crystal	space group	system	functional	remark	result
C atom in an interstitial position near the boundary between nitrided SiO2 and 4H-SiC polar faces	-	1.2 Å into the amorphous SiO2 from interface 1, the Si face, (0001), of 4H-SiC against nitrided SiO2, bonded to 1 C + 1 H at charge +2, bonded to 1 C + 1 H + 2 Si at charge -2	HISS	one site in one model; shallow levels aren't counted; the defect moves or rebonds away from this site	equilibrium defect charge at EF − EV = 0, referenced to the 4H-SiC valence band 2 e; q at EF = E_CBM (4H-SiC) -2 e
Li/P co-substituted GaN in the layered hexagonal phase, kept flat, with cation-site fractions of 4.17% and 4.17%, respectively	-	unstressed, disorder represented by a single Ga44Li2P2N48 quasirandom cell	DFT (r2SCAN)	not checked against measurements	unit-cell dimension a 3.274 angstrom; unit-cell parameter c 4.819 angstrom
Te-substituted AlN (P63mc, N-site dopant fraction 6.25%, dopant concentration 3.0×10²¹ cm⁻³)	-	non-SOC calculation, ordered array of neutral impurities, host at its undoped r2SCAN lattice constants	HSE06 on r2SCAN geometries	not checked against measurements; the structure may be peculiar to so small a cell	calculated lowest maj.-spin in-gap IB mean energy, E − E_VBM 0.21 eV; calculated lower edge of the lowest majority-spin in-gap impurity band relative to the VBM -0.08 eV; calculated upper band edge of the lowest majority-channel dopant band within the bandgap, referenced to the VBM 1.40 eV; occupancy of the lowest majority-spin impurity band in the band gap 100 %; Te-projected weight of the lowest spin-majority gap impurity band 45 %; Te-neighbor share of the lowest majority-spin in-gap impurity band 8 %
BeSe	F-43m	in tension along [110], other stresses relaxed	DFT (PBEsol)	-	true tensile stress at 15% strain 13.2 GPa; true tensile stress at 17.5% strain 14.2 GPa; true tensile stress at 20% strain 15.0 GPa; true tensile stress at 22.5% strain 15.5 GPa; true tensile stress at 25% strain 15.8 GPa; true tensile stress at 27.5% strain 15.8 GPa
O2/(2×2)-O/Pt(111) with a quarter monolayer of fcc-site O	-	undissociated, 0.94 molecules/nm²	r2SCAN+rVV10	-	shortest O(adsorbate)-Pt(surface) bond length 2.10 angstrom; largest adsorption-induced change in O-O bond length 0.038 angstrom
ordered Mg0.75Cd0.25Te	P-43m, no. 215	substitutional Ni impurity at the Mg site (NiMg), chemically ordered alloy	r2SCAN+rVV10	-	r_min(Ni–Te), charge state q = +1 2.55 angstrom; distance of the Ni atom from the lattice site, charge +1 0.02 angstrom; r_min(Ni–Te), charge state q = 0 2.58 angstrom; distance of the Ni atom from the lattice site, charge 0 0.15 angstrom; r_min(Ni–Te), charge state q = -1 2.58 angstrom; distance of the Ni atom from the lattice site, charge -1 0.03 angstrom
Hf0.5Zr0.5O2/SiO2 on Si(001)	-	O atom (bonded to 2 Si at 1.61 to 1.65 Å with an angle of 148°; 2.2 Å from the defect's centre; 1.1 Å into the amorphous SiO2 from the Si/SiO2 interface at the channel's upper face) at an O vacancy (charge 0; 0.1 Å into the amorphous SiO2 from the Si/SiO2 interface at the channel's upper face) in a stack	r2SCAN ΔSCF on HSE06 geometries	atoms' shifts narrowly missed their lab check; one small model of the interface	O 1s XPS chemical shift from the mean line inside the amorphous SiO2 on the top face of the channel in the defect-free stack -0.62 eV
aqueous oxidation of the Si-Si bond of Si(OH)3-SiH2CH3 (a cluster model of carbon-doped silicon) by HO2⁻	-	microsolvated by 3 additional H2O, c(etchant) = 1 mol/L, oxidation in multiple steps	ωB97M-V/SMD//B3LYP-D4	this method missed its lab check	relative electronic energy of the pre-reactive complex (separated reactants set to zero) -76.8 kJ mol⁻¹; electronic energy of the first transition state (Si-O bond formation) relative to the separated reactants -47.6 kJ mol⁻¹; electronic energy change on forming the intermediate adduct from the isolated reactants -67.3 kJ mol⁻¹; ΔE_TS2 vs. isolated reactants, Si-O formation + Si-Si scission + O-O scission + H transfer -37.2 kJ mol⁻¹; electronic energy ΔE of the product complex referenced to the free reactants -640.6 kJ mol⁻¹